| crystal | symmetry | case | method | remark | surface energy per unit area [J m-2] |
|---|---|---|---|---|---|
| (001) GaAl2PAs2 surface | Immm | d_slab = 11.3 Å | PBEsol | - | 0.78 |
| (110) CaYAuSn surface | F-43m | d_slab = 12.9 Å | HSE06 | doubtful: it includes the strain energy of another functional's geometry | 0.70 |
| (100) YbFe2Ge2 surface | I4/mmm | d_slab = 5.8 Å | r2SCAN | doubtful: it includes the strain energy of another functional's geometry | 1.45 |
| (101) TaNb2Ge2 surface | P4/mbm | d_slab = 9.4 Å | PBEsol | - | 2.32 |
| (100) CaAuAl surface | P4/nmm | d_slab = 6.4 Å | MS-B86bl | doubtful: it includes the strain energy of another functional's geometry | 0.98 |
| PtPS | P213 | (001) surface, 5.8 Å film | r2SCAN | - | 0.22 |
| (001) TaNb2O6 surface | P42/mnm | d_slab = 4.4 Å | r2SCAN+D3(BJ) | - | 1.81 |
| (100) RbMnP surface | P4/nmm | d_slab = 13.4 Å | HSE12s | doubtful: it includes the strain energy of another functional's geometry | 0.42 |
| (11-20) ScPd2Ga surface | P63/mmc | d_slab = 10.6 Å | PET-MAD-S 1.6 (machine-learned potential) | - | 1.55 |
| (110) HfCu2 surface | I4/mmm | d_slab = 11.5 Å | PET-OMat-S (machine-learned potential) | - | 1.50 |
| (110) AgInSn surface | F-43m | d_slab = 7.0 Å | PBEsol | - | 0.66 |
| (101) CrAl4 surface | I4/m | d_slab = 12.1 Å | r2SCAN | doubtful | 1.35 |
| (11-20) NiCu3 surface | P-6m2 | d_slab = 6.2 Å | LDA | doubtful: it includes the strain energy of another functional's geometry | 2.76 |
| (11-20) AlBiS2 surface | R-3m | d_slab = 7.0 Å | HISS | doubtful: it includes the strain energy of another functional's geometry | 0.30 |
| (010) Pt5In2 surface | Cccm | d_slab = 12.2 Å | r2SCAN+SOC | doubtful: it includes the strain energy of another functional's geometry | 1.77 |
| (010) Zn5S2SeTe2 surface | Cm | d_slab = 4.0 Å | PBEsol | - | 0.30 |